## IrSi in the amorphous state, melt-quench model
DFT (PBEsol) results
remark: a learned potential made the glass
smallest distance between two iridium atoms: 2.62 Å
minimum Ir–Si nearest-neighbour separation: 2.25 Å
smallest distance between two silicon atoms: 2.44 Å

## gas-phase electron-impact dissociative ionization CF₃SO₃H + e⁻ → CF₃SO₂⁺ (weakly bound complex) + OH + 2e⁻, parent molecule: trifluoromethanesulfonic acid
ωB97M-V//ωB97X-D3(BJ) results
remark: not checked against measurements
thermodynamic threshold (T = 0 K): 13.10 eV